DFT results

We ran DFT-HSE06 on the Ag3CuLa4(1 1 0) surface in P4/mmm (13.1 Å thick film) (remark: doubtful: it includes the strain energy of another functional's geometry) and found that its surface energy is 0.78 J/m2. When sulfur substituting for selenium (3-fold site) in Sb3Se4 in R-3m (1 out of 16) is calculated with r²SCAN+D3(BJ), the density of states within about 0.4 eV of the Fermi level is 0.390 states/eV per atom. We ran DFT-HSE06 on the Ge2Hf3(1 0 1) surface in P4/mbm (6.5 Å thick film) and found that its work function is 3.77 eV. We ran DFT-r2SCAN on the AlNi2Sc(1 1 0) surface in Fm-3m (6.3 Å thick film) and found that its surface energy is 1.62 J/m2. When the S3Sr(0 1 0) surface in Aea2 (12.1 Å thick film) is calculated with DFT-r2SCAN, the ionization energy is 5.05 eV. We ran DFT-PBEsol on the (11-20) surface of LaNiO3 in R-3c (10.8 Å film) and found that its work function is 5.49 eV. We ran SOGGA on neutral zinc on the scandium site in CrO4ScZn in Imma (28-atom supercell, referenced to the pure elements) and found that its formation energy is 5.58 eV. We ran PET-OMat-S (machine-learned potential) on the (10-11) surface of Mn2ZnO6 in P-31m (11.9 Å film) and found that its surface energy is 0.67 J/m2. We ran DFT-HSE06 on a neutral silicon vacancy (site 1 of 3) in Ca2Cu4PSi3 in P4mm (30-atom host supercell) and found that its density of states within about 0.4 eV of the Fermi level is 0.215 states/eV per atom. When the (11-20) surface of Ni3AuInBi in P3m1 (8.8 Å film) is calculated with DFT-PBEsol, the surface energy is 0.87 J/m2. We ran r²SCAN+D3(BJ)+SOC on Ru substituting for Ge in orthorhombic MgGeN2 in Pna21 (1 in 8) (remark: doubtful: it includes the strain energy of another functional's geometry) and found that its substitution energy is 3.64 eV. When Mn substituting for Ti (site 5 of 5) in Ti7VSi8 in Pmmm (1 in 14) is calculated with vdW-DF-cx (remark: doubtful: it includes the strain energy of another functional's geometry), the substitution energy is 0.96 eV. We ran SG4 on Ta8V in I4/mmm and found that its density of states within about 0.4 eV of the Fermi level is 1.421 states/eV per atom. When Rb2Li2SiO4 in P-1 is calculated with SevenNet-0+D3(BJ) (machine-learned potential), the volume is 14.3 Å³/atom. We ran DFT-HSE06 on silicon substituting for phosphorus in ClKMoO5P in P4/nmm (1 out of 4) (remark: doubtful: the result may have an error that comes from the set-up or the analysis) and found that its largest spin moment on one atom is 0.388 μB. When MgAg2GeO4 in I-4 is calculated with DFT-PBEsol (remark: doubtful: the gap is so narrow that the bands may be inverted), the mean electron effective mass is 0.23 m_e.